{"compound": "initially bare Al(111), after adsorbing 14.5 S per nm²", "system": "0.83 nm² cell", "method": "r2SCAN+rVV10", "remark": "a rebuilt layer, which a real surface needn't reach", "mean Bader charge before the modification (surface Al bonded to 1 S of the added atoms) [e]": 0.01, "mean Bader charge after the modification (surface Al bonded to 1 S of the added atoms) [e]": 0.49, "mean length of the intact back bonds to Al before the modification (surface Al bonded to 1 S of the added atoms) [Å]": 2.840, "mean length of the intact back bonds to Al after the modification (surface Al bonded to 1 S of the added atoms) [Å]": 2.861}
{"compound": "gas-phase Ru-atom loss from the Ru(C₆H₆)⁺ cation to form C₆H₆⁺", "method": "ωB97M-V//ωB97X-D3(BJ)", "remark": "not checked against measurements; an atom's spin-orbit lowering may be too small", "dissociation energy at 0 K [eV]": 4.84}
{"compound": "Sn-doped, O-deficient polar orthorhombic Pca2_1 HfO₂ with Sn on 6.25% of cation sites and uncompensated vacancies on 3.12% of O sites", "system": "unstressed, a single quasi-random Hf₃₀Sn₂O₆₂ supercell, uniform P reversal in which polar and spacer layers trade places", "method": "r²SCAN", "remark": "not checked against measurements; another path to the same state is lower", "switching barrier [meV per formula unit]": 69.4}
{"compound": "aqueous equilibrium [Au(H2O)2]⁺ + C3H2O4²⁻ ⇌ [Au(C3H3O4)(OH)]⁻ + H2O", "system": "ligand, in any protonation state: malonate", "method": "PBE0-D3(BJ)/SMD//B3LYP-D4 with 12 explicit outer waters", "remark": "the same calculation in ωB97M-V/SMD missed its lab check; the method's mean absolute error on like measurements is 2.2 log units", "log10 of the binding constant at 25 °C": 1.0}
{"compound": "amorphous indium gallium zinc oxide (In:Ga:Zn = 1:1:4 in atomic ratio) with interstitial fluorine", "system": "site where it relaxes to a fluoride ion in the -1 charge state, F coordinated to Ga (2.05 Å) and In (2.22 Å), Fermi level at the CBM, relative to ½F₂", "method": "r²SCAN", "remark": "a learned potential made the glass; not checked against measurements; one site in one model; includes a lasting rearrangement of the glass", "formation energy (charge -1) [eV]": -3.13}
{"compound": "4H-silicon carbide", "system": "Er-on-Si substitution (Er(Si)), polytype 4H, cubic (k) Si lattice site, charge state q = -1", "method": "PBEsol (partly with r2SCAN force constants) + T-matrix", "remark": "not checked against measurements; the defect's scattering is probably a little low; a weak resonance can come from the cell's size; from a small supercell, whose images affect the defect strongly", "resonant phonon-scattering frequency [THz]": 2.9}
{"compound": "bare (0001)-oriented ruthenium surface", "system": "Cl atom (in Cl4Mo; bonded to Mo, and to 2 Ru of the surface; one of 2 alike) of the adsorbed product of the step MoCl5 → MoCl4* + Cl*, θ = 0.99 nm⁻²", "method": "PBEsol ΔSCF on r2SCAN+rVV10 geometries", "remark": "not checked against measurements; the product may have lower forms", "core-level Cl 2p3/2 binding-energy shift (relative to Cl bonded to H in gaseous HCl, after adding the adsorbate-free surface's work function) [eV]": -3.11}
{"compound": "aqueous cleavage of the Si-Br bond of Si(SiH3)3-Br (a cluster model of silicon after a halogen's etch) by water (helped by NH4⁺)", "system": "with 3 extra explicit water molecules and 1 M etchant, via an associative route", "method": "LC-ωPBE-D3(BJ)/SMD//B3LYP-D4", "remark": "this method missed its lab check; the change with temperature is unreliable", "log10 of the Eyring rate per bond in s⁻¹ (80 °C, 1 mol/L of etchant)": 5.7}
{"compound": "H-covered Si(001)-(2×1) with unrebonded SB step edges, apart from the reacting sites", "system": "reaction AsH3(g) → AsH2* + H* (dissociative adsorption) at two neighbouring atoms of a step's edge (bare Si and bare Si), 4.73 nm² supercell", "method": "r2SCAN+rVV10", "remark": "not checked against measurements", "adsorption energy before reaction (negative if bound) [eV]": -0.63, "reaction energy (from the separated reactants to the product) [eV]": -2.58}
{"compound": "non-defect Zn-O bond near the interface of a-InGa₃Zn₂O₈ covered by a-HfO₂", "system": "0.2 Å into the amorphous InGa3Zn2O8 from interface 2, total charge 0, reaction: Zn-O + H2 → Zn-H + H-O", "method": "RPBE", "remark": "one path at one site in one model; not checked against measurements", "forward barrier [eV]": 0.09, "reverse barrier [eV]": 0.76, "reaction energy (final less initial state) [eV]": -0.67}
{"compound": "the reaction TiBr* → Ti* + Br* on Si-terminated C49-TiSi2(021) (axes a < c < b)", "method": "optB88-vdW//rev-vdW-DF2", "remark": "this method puts whole depositions too far uphill", "reaction energy (each species adsorbed separately) [eV]": 0.70}
{"compound": "cleavage of adsorbed SiI₂OCH(CH₂N(CH₃)₂)(CH₃) into surface-bound 1-dimethylamino-2-propoxide and SiI₂ on the nickel-terminated (100) face of delta-Ni₂Si (axes chosen so that b < a < c)", "system": "dmap: 1-dimethylamino-2-propoxide", "method": "rev-vdW-DF2", "remark": "a lower path, on which other bonds change too, may exist", "O-Si distance in the transition state (breaking bond) [Å]": 2.37, "magnitude of the transition state's imaginary frequency (rigid slab) [cm-1]": 68, "net Bader charge on the adsorbate in the transition state [e]": -0.42, "zero-point correction to the forward barrier [eV]": -0.01}
{"compound": "dissociative attachment of a free electron to BCl(PH₃) (gas phase, products B(PH₃)⁻ and Cl)", "method": "CCSD(T)//ωB97X-D3(BJ)", "remark": "not checked against measurements; a ground state's spin is unsure; the neutral has a lower form", "thermochemical threshold energy at 0 K [eV]": 4.14}
{"compound": "bare TiO₂(101) (anatase)", "system": "reaction SiMe3(NMe2) → SiMe3* + NMe2* (dissociative adsorption), 1.16 nm² supercell", "method": "ωB97M-V//r2SCAN+rVV10", "remark": "not checked against measurements", "adsorption energy before reaction (negative if bound) [eV]": -1.32, "reaction energy (from the separated reactants to the product) [eV]": -1.36}
{"compound": "gas-phase DI channel e⁻ + SiHFI → 2e⁻ + SiFI⁺ + H", "method": "CCSD(T)//ωB97X-D3(BJ)", "remark": "not checked against measurements", "thermochemical threshold energy at 0 K [eV]": 11.37}
{"compound": "the gas-phase reaction GaMe2Cl + HF → GaMe2F + HCl", "method": "PBE0-D3(BJ)", "reaction enthalpy at 298 K [kJ/mol]": 30.5, "reaction entropy at 298 K and 1 bar [J/(mol K)]": 5}
{"compound": "acetone adsorbed on α-cristobalite SiO2(101) with 4.9 single silanols per nm²", "system": "undissociated, 0.61 molecules/nm²", "method": "HSE06-D3//r2SCAN+rVV10", "remark": "the same calculation in r2SCAN+rVV10 missed its lab check", "adsorption energy (negative if bound) [eV]": -0.86}
{"compound": "gaseous AsH2I", "method": "PBE0-D3(BJ)", "As-H distance (centre to ligand) [Å]": 1.521, "As-I distance (centre to ligand) [Å]": 2.555, "intrinsic atomic orbital charge on the central As [e]": 0.16, "Bader charge on the central As [e]": 0.76}
{"compound": "amorphous indium gallium zinc oxide with an atomic ratio of In:Ga:Zn = 5:1:3", "system": "O atom (bonded to 1 Ga and 2 Zn; 3.51 Å from the defect) at interstitial H (charge +1; as a hydroxyl; nearest metals Ga at 2.4 Å, Zn at 2.5 Å, Zn at 2.6 Å, Zn at 3.1 Å and Ga at 3.2 Å)", "method": "r²SCAN", "remark": "such values missed their lab check; a learned potential made the glass; includes a lasting rearrangement of the glass", "quadrupole coupling C_Q of ¹⁷O [MHz]": 3.36, "field-gradient asymmetry η": 0.75}
{"compound": "amorphous Ga-Zn-O with Ga:Zn = 1:2", "system": "O atom (of a hydroxyl; neighbours Zn at 2.00 Å (which has 4 O), Zn at 2.06 Å (4 O), Zn at 2.08 Å (4 O); H at 0.970 Å; 0.97 Å from the defect) at interstitial H (charge -1; as a hydroxyl; nearest metals Zn at 2.4 Å, Ga at 2.5 Å, Zn at 2.5 Å, Zn at 2.5 Å and Ga at 3.0 Å)", "method": "r²SCAN", "remark": "such values missed their lab check; a learned potential made the glass; metals trap two of the electrons, and in HSE06 such forms are almost never as stable as charge +1", "quadrupole coupling C_Q of ¹⁷O [MHz]": -6.28, "field-gradient asymmetry η": 0.33}
{"compound": "an antiparallel bilayer of HfSe2 sliding from AbC AcB to AbC BaC stacking", "system": "at +4% biaxial strain, sites lettered from the bottom, anions in capitals", "method": "optB86b-vdW", "remark": "not checked against measurements; sensitive to the choice of valence shells", "interlayer binding energy [meV/Å²]": 19.54, "sliding barrier [meV per unit cell]": 14.13, "sliding barrier per area [meV/Å²]": 1.085, "peak interlayer shear stress [MPa]": 244}
{"compound": "reactant complex for HfI₄ + cyclo[OSiH₂OSiH₂] → Hf(OSiH₂OSiH₂I)I₃ in the gas phase", "system": "singlet; second reactant: a molecular model of a siloxane ring of two Si; surface modeled: silica", "method": "ωB97X-D3(BJ)", "entropy at 298 K and 1 bar relative to the separated reactants [J/(mol K)]": -154.2, "I-Si distance (additional bond between the two reactants) [Å]": 3.36, "I-Si Mayer bond order (additional bond between the two reactants)": 0.14, "total Hirshfeld charge on the first reactant's atoms [e]": -0.06}
{"compound": "gaseous Ni(dmap)2", "system": "name: bis(1-dimethylamino-2-propoxo)nickel", "method": "ωB97X-D3(BJ)", "Hirshfeld charge on the Ni atom [e]": 0.16, "Hirshfeld charge on each 1-dimethylamino-2-propoxo ligand [e]": -0.08}
{"compound": "N_O defect in a-In-Ga-Zn-O with a cation ratio of In:Ga:Zn = 5:1:6", "system": "O site originally coordinated by Ga (1.82 Å), Zn (1.85 Å) and In (2.06 Å)", "method": "HSE", "remark": "a learned potential made the glass; not checked against measurements, and a related check on crystals missed; one site in one model", "transition level above valence band (+1/-1) [eV]": 1.52}
{"compound": "bare NiSi(010), in the setting Pnma, whose b is the shortest axis", "system": "C atom (in C4F5; bonded to 2 F and C) of reacted hexafluorobutadiene (split into C4F5 (on Ni and Si) and F (on Si)), coverage 0.89 per nm²", "method": "r2SCAN+rVV10", "remark": "the thin slab distorts; the surface is metastable, as it has a lower form; other products may be lower", "shortest bond length C-F [Å]": 1.31, "longest bond length C-F [Å]": 1.32, "bond length C-C [Å]": 1.34, "height above the adsorbate-free surface's top heavy atom [Å]": 2.8}
{"compound": "wurtzite AlN with Ga on 8.33% of the cation sites and Lu on 8.33% of the cation sites", "system": "stress-free, one quasi-random Al40Ga4Lu4N48 cell", "method": "r2SCAN+rVV10", "density [g/cm³]": 4.338, "effective polar phonon frequency (perpendicular to c) [cm-1]": 640, "effective polar phonon frequency (along c) [cm-1]": 581}
{"compound": "amorphous indium gallium zinc oxide with an atomic ratio of In:Ga:Zn = 1:1:2", "system": "Zn atom (neighbours O at 1.90, 1.96, 1.99 and 2.13 Å; nearest metal Ga at 2.72 Å; 2.5 Å from the defect) at interstitial H (charge +1; as a hydroxyl; nearest metals In at 2.5 Å, Zn at 2.5 Å, In at 2.7 Å, In at 2.7 Å and Zn at 2.7 Å)", "method": "HSE06 on r2SCAN geometries", "remark": "such values missed their lab check; a learned potential made the glass", "quadrupole coupling C_Q of ⁶⁷Zn [MHz]": -21.6, "field-gradient asymmetry η": 0.29}
{"compound": "CCHCH2CHCCH2CH2CO adsorbed on Ir(111)", "method": "optB88-vdW//rev-vdW-DF2", "remark": "the same calculation in rev-vdW-DF2 missed its lab check", "formation energy (against CH4(g), H2O(g) and H2(g)) [eV]": 6.36}
{"compound": "a-In₂O₃", "system": "O atom (bonded to 3 In; 2.84 Å from the defect) at interstitial H (charge +1; as a hydroxyl; nearest metals In at 2.6 Å, In at 2.6 Å, In at 2.8 Å, In at 2.8 Å and In at 3.5 Å)", "method": "LAK on r2SCAN geometries", "remark": "such values missed their lab check; a learned potential made the glass", "quadrupole coupling C_Q of ¹⁷O [MHz]": 3.65}
{"compound": "ScRe2", "space_group": "P63/mmc", "system": "r2SCAN structure", "method": "r2SCAN + SOC", "ballistic conductance per area (across the (0001) plane) [×10¹⁵ S/m²]": 0.535, "ballistic conductance per area (across the (10-10) plane) [×10¹⁵ S/m²]": 0.495, "ballistic conductance per area (across the (11-20) plane) [×10¹⁵ S/m²]": 0.505, "ballistic conductance per area (across the (10-11) plane) [×10¹⁵ S/m²]": 0.530}
{"compound": "aqueous reaction HF + H16OSi10 (SMILES O[SiH]1[SiH]2[SiH2][SiH]3[SiH2][SiH]([SiH2]2)[SiH2][SiH]1[SiH2]3) → H15FOSi10 (SMILES O[Si]1(F)[SiH]2[SiH2][SiH]3[SiH2][SiH]([SiH2]2)[SiH2][SiH]1[SiH2]3) + H2", "system": "undissociated solutes at 1 mol L⁻¹ in pure water, no explicit solvent molecules", "method": "ωB97M-V/C-PCM//B3LYP-D4", "remark": "checked against only a few measurements", "Gibbs energy of reaction at 25 °C [kJ/mol]": -111.4}
{"compound": "aqueous conversion of [MoO2(C6H5O)(OH)(H2O)2] (distorted octahedral, singlet, ligand bound by 1 phenolic O) to [MoO2(C6H6O)(OH)2] (trigonal bipyramidal, singlet, ligand bound by 1 phenolic OH)", "system": "balanced by liquid water; ligand, in any protonation state: phenolate", "method": "PBE0-D3(BJ)/SMD//B3LYP-D4 with no outer waters", "remark": "not checked against measurements", "standard Gibbs energy change at 25 °C [kJ/mol]": 2.2}